{"compound": "Sr₂CdWO₆", "space_group": "#148", "method": "r2SCAN+rVV10", "calculated density [g/cm³]": 6.96, "ΔE vs. competing phases [meV atom⁻¹]": 13, "cohesive energy of the solid [eV atom⁻¹]": 5.75}
{"compound": "KNbWO6", "space_group": "Ima2", "method": "r²SCAN", "calculated density [g/cm³]": 4.81, "ΔE vs. competing phases [meV atom⁻¹]": -6, "cohesive energy of the solid [eV atom⁻¹]": 6.19}
{"compound": "Cs2PdBr4", "space_group": "Cmce", "method": "r²SCAN", "calculated density [g/cm³]": 4.37, "ΔE vs. competing phases [meV atom⁻¹]": -21, "cohesive energy of the solid [eV atom⁻¹]": 2.93}
{"compound": "Na2ZnIn2S5", "space_group": "C2/m", "method": "r2SCAN+rVV10", "calculated density [g/cm³]": 4.24, "ΔE vs. competing phases [meV atom⁻¹]": 121, "cohesive energy of the solid [eV atom⁻¹]": 3.43}
{"compound": "NaMn₄O₈", "space_group": "#1", "method": "r2SCAN+U", "calculated density [g/cm³]": 4.46, "ΔE vs. competing phases [meV atom⁻¹]": 12}
{"compound": "TiV3Al2C2", "space_group": "P3m1", "method": "r²SCAN", "calculated density [g/cm³]": 4.72, "ΔE vs. competing phases [meV atom⁻¹]": 5, "cohesive energy of the solid [eV atom⁻¹]": 5.77, "Fermi-level density of states [per eV per atom]": 0.52}
{"compound": "Na₂TaNbO₆", "space_group": "#146", "method": "r²SCAN", "calculated density [g/cm³]": 5.81, "ΔE vs. competing phases [meV atom⁻¹]": 4, "cohesive energy of the solid [eV atom⁻¹]": 6.17}
{"compound": "RbAuSe", "space_group": "#63", "method": "r2SCAN+rVV10", "calculated density [g/cm³]": 6.40, "ΔE vs. competing phases [meV atom⁻¹]": -43, "cohesive energy of the solid [eV atom⁻¹]": 3.26}
{"compound": "Si3(NH3)NH4Br7", "space_group": "P1", "method": "r2SCAN+D4", "calculated density [g/cm³]": 2.60, "ΔE vs. competing phases [meV atom⁻¹]": 91}
{"compound": "Y₂Co₁₁Ni₆", "space_group": "#166", "method": "r²SCAN", "calculated density [g/cm³]": 8.26, "ΔE vs. competing phases [meV atom⁻¹]": 9, "cohesive energy of the solid [eV atom⁻¹]": 4.78, "Fermi-level density of states [per eV per atom]": 0.68}
{"compound": "CrSBr", "space_group": "#216", "method": "r2SCAN+rVV10", "calculated density [g/cm³]": 4.13, "ΔE vs. competing phases [meV atom⁻¹]": 34, "cohesive energy of the solid [eV atom⁻¹]": 3.80, "expt.": "CrSBr (Pmmn): density = 4.099 g/cm³ (single crystal, 294 K, X-ray density, single-crystal X-ray diffraction)"}
{"compound": "BiInO₃", "space_group": "#33", "method": "r²SCAN", "calculated density [g/cm³]": 8.72, "ΔE vs. competing phases [meV atom⁻¹]": 29, "cohesive energy of the solid [eV atom⁻¹]": 4.18}
{"compound": "Mn₂NiGa", "space_group": "#51", "method": "r2SCAN+rVV10", "calculated density [g/cm³]": 7.64, "cohesive energy of the solid [eV atom⁻¹]": 3.91, "Fermi-level density of states [per eV per atom]": 0.48}
{"compound": "CoMoO(PO₄)", "space_group": "#58", "method": "r2SCAN+U", "calculated density [g/cm³]": 4.30, "ΔE vs. competing phases [meV atom⁻¹]": 35}
{"compound": "La₃SbTe₃", "space_group": "#161", "method": "r2SCAN+rVV10", "calculated density [g/cm³]": 6.78, "ΔE vs. competing phases [meV atom⁻¹]": -18, "cohesive energy of the solid [eV atom⁻¹]": 5.09}
{"compound": "Ba₂SbO₄", "space_group": "#139", "method": "r2SCAN+rVV10", "calculated density [g/cm³]": 6.41, "cohesive energy of the solid [eV atom⁻¹]": 5.10, "Fermi-level density of states [per eV per atom]": 0.09}